Computed values

CsRbAg2Cd2Se4 (P-4m2), 2 + 2 superlattice by LDA (remark: doubtful: it includes the strain energy of another functional's geometry) -> heat of formation -0.66 eV/atom
Cs₂PdBi₂ (Cmcm, No. 63) by HSE06 -> theoretical energy gap 1.01 eV